Computed values

Cs3IO5 (P4/nmm) was studied in r2SCANh, of the electrons alone, at long wavelengths, where its double refraction equals 0.062 and its index of refraction equals 1.682.
Ca2Hf7O16 (R-3) was studied in r2SCAN, of the electrons alone, at long wavelengths, where its double refraction equals 0.016 and its index of refraction equals 2.057.
Within r2SCANh, of the electrons alone, at long wavelengths, BaSn(BO3)2 (R-3) is found to have a double refraction of 0.094 and an index of refraction of 1.719.
Li2CdTiO4 (I-42m) was studied in r2SCANh, of the electrons alone, at long wavelengths, where its double refraction equals 0.111 and its index of refraction equals 1.868.